When V_O + H near the SiO$_{2}$/Si(001) interface (0.3 angstroms inside the silicon from interface 1) is calculated with HSE06 (remark: one site in one model; shallow levels aren't counted; its depth differs with its charge), the preferred charge state for a Fermi level at the Si valence-band edge is 1 e and the stable charge state with the Fermi level at the conduction band minimum of Si is -1 e.